DFT results

Compound  Symmetry  Case  Method  Remark  Result
4H-silicon carbide  -  point defect Zn_Si, lowest-energy configuration for each charge state  HSE06  the spin is unsure; not checked against measurements  CTL (0/-1) referenced to the valence band edge, cell volume changed hydrostatically by -1.5% 0.824 eV; CTL (0/-1) referenced to the valence band edge, cell volume changed hydrostatically by +1.5% 0.807 eV; CTL (0/-1) referenced to the valence band edge, -2% in-plane biaxial strain on (001) 0.846 eV; CTL (0/-1) referenced to the valence band edge, +2% in-plane biaxial strain on (001) 0.621 eV; Fermi level above EV at which the stable charge state changes between 0 and -1, for the lowest-energy defect orientation at -1% strain under uniaxial stress along [100] 0.745 eV; Fermi level above EV at which the stable charge state changes between 0 and -1, for the lowest-energy defect orientation at +1% strain under uniaxial stress along [100] 0.727 eV
m-hafnium oxide  -  C_O-Mg_Hf pair, lowest-energy configuration for each charge state  HSE06  the supercell may bias an open shell's anisotropy; not checked against measurements  CTL (+2/+1) referenced to the valence band edge, cell volume changed hydrostatically by -1.5% 3.420 eV; CTL (+2/+1) referenced to the valence band edge, -2% in-plane biaxial strain on (001) 3.421 eV; CTL (+2/+1) referenced to the valence band edge at -1% strain, uniaxial loading along [100] 3.513 eV; CTL (+2/+1) referenced to the valence band edge at +1% strain, uniaxial loading along [100] 3.414 eV
carbon  No. 227  As_C-Mg_C pair, lowest-energy configuration for each charge state  HSE06  -  CTL (0/-1) referenced to the valence band edge, cell volume changed hydrostatically by -1.5% 3.320 eV; CTL (0/-1) referenced to the valence band edge, cell volume changed hydrostatically by +1.5% 3.207 eV; thermodynamic transition level 0/-1 above the valence band edge for -2% biaxial strain on (001), in the most stable defect orientation 3.251 eV; thermodynamic transition level 0/-1 above the valence band edge for +2% biaxial strain on (001), in the most stable defect orientation 2.878 eV; Fermi level above EV at which the stable charge state changes between 0 and -1, for the lowest-energy defect orientation at -1% strain under uniaxial stress along [110] 3.290 eV; Fermi level above EV at which the stable charge state changes between 0 and -1, for the lowest-energy defect orientation at +1% strain under uniaxial stress along [110] 3.207 eV
IGZO  No. 10  point defect O_i, ordered cation arrangement, most stable geometry at each charge q  HSE06  not checked against measurements  CTL (0/-2) referenced to the valence band edge, cell volume changed hydrostatically by -1.5% 2.778 eV; CTL (0/-2) referenced to the valence band edge, cell volume changed hydrostatically by +1.5% 2.851 eV; CTL (0/-2) referenced to the valence band edge, -2% in-plane biaxial strain on (001) 3.036 eV; CTL (0/-2) referenced to the valence band edge, +2% in-plane biaxial strain on (001) 2.544 eV; CTL (0/-2) referenced to the valence band edge at -1% strain, uniaxial loading along [100] 2.830 eV; CTL (0/-2) referenced to the valence band edge at +1% strain, uniaxial loading along [100] 2.805 eV
β-gallium oxide  -  point defect Se_O, lowest-energy configuration for each charge state  HSE06  not checked against measurements  CTL (+2/0) referenced to the valence band edge, cell volume changed hydrostatically by -1.5% 1.712 eV; CTL (+2/0) referenced to the valence band edge, cell volume changed hydrostatically by +1.5% 1.687 eV; CTL (+2/0) referenced to the valence band edge, -2% in-plane biaxial strain on (001) 1.734 eV; CTL (+2/0) referenced to the valence band edge, +2% in-plane biaxial strain on (001) 1.574 eV; CTL (+2/0) referenced to the valence band edge at -1% strain, uniaxial loading along [100] 1.719 eV; CTL (+2/0) referenced to the valence band edge at +1% strain, uniaxial loading along [100] 1.675 eV
aluminum nitride  -  point defect Fe_Al, lowest-energy configuration for each charge state  HSE06  not checked against measurements  CTL (+1/0) referenced to the valence band edge, cell volume changed hydrostatically by -1.5% 0.453 eV; CTL (+1/0) referenced to the valence band edge, cell volume changed hydrostatically by +1.5% 0.399 eV; CTL (+1/0) referenced to the valence band edge, -2% in-plane biaxial strain on (001) 0.507 eV; CTL (+1/0) referenced to the valence band edge, +2% in-plane biaxial strain on (001) 0.334 eV; CTL (+1/0) referenced to the valence band edge at -1% strain, uniaxial loading along [100] 0.445 eV; CTL (+1/0) referenced to the valence band edge at +1% strain, uniaxial loading along [100] 0.408 eV
alpha-quartz silica  No. 154  point defect Bi_Si, lowest-energy configuration for each charge state  HSE06  the supercell may bias an open shell's anisotropy; not checked against measurements  CTL (+1/0) referenced to the valence band edge, cell volume changed hydrostatically by -1.5% 2.094 eV; CTL (+1/0) referenced to the valence band edge, cell volume changed hydrostatically by +1.5% 1.988 eV; CTL (+1/0) referenced to the valence band edge, -2% in-plane biaxial strain on (001) 2.160 eV; Fermi level above EV at which the stable charge state changes between +1 and 0, for the lowest-energy defect orientation at -1% strain under uniaxial stress along [100] 2.056 eV; Fermi level above EV at which the stable charge state changes between +1 and 0, for the lowest-energy defect orientation at +1% strain under uniaxial stress along [100] 1.982 eV
alpha-alumina  No. 167  point defect Ag_Al, lowest-energy configuration for each charge state  HSE06  the supercell may bias an open shell's anisotropy; not checked against measurements  CTL (-1/-2) referenced to the valence band edge, cell volume changed hydrostatically by -1.5% 3.813 eV; CTL (-1/-2) referenced to the valence band edge, cell volume changed hydrostatically by +1.5% 3.652 eV; CTL (-1/-2) referenced to the valence band edge, -2% in-plane biaxial strain on (001) 3.928 eV; CTL (-1/-2) referenced to the valence band edge, +2% in-plane biaxial strain on (001) 3.333 eV; Fermi level above EV at which the stable charge state changes between -1 and -2, for the lowest-energy defect orientation at -1% strain under uniaxial stress along [100] 3.793 eV; Fermi level above EV at which the stable charge state changes between -1 and -2, for the lowest-energy defect orientation at +1% strain under uniaxial stress along [100] 3.690 eV
diamond cubic Si  Fd-3m  Zn on Si's site next to interstitial O, in its lowest form at each charge  HSE06  a charge isn't stable at this strain  CTL (0/-1) referenced to the valence band edge, cell volume changed hydrostatically by -1.5% 1.032 eV; thermodynamic transition level 0/-1 above the valence band edge for -2% biaxial strain on (001), in the most stable defect orientation 1.147 eV; Fermi level above EV at which the stable charge state changes between 0 and -1, for the lowest-energy defect orientation at -1% strain under uniaxial stress along [110] 1.055 eV